formula  system  method  remark  intrinsic activation energy of the surface step, from the adsorbed reactant [eV]
CH₃CH₂OH* → CH₃CHOH* + H* on Rh(111) already carrying 3.0 × 10¹⁴ CH₂CHCH₂/cm²  slab area 1.01 × 10⁻¹⁴ cm² per cell  RPBE//rev-vdW-DF2  the reactant is unbound in this method, so this means little  1.09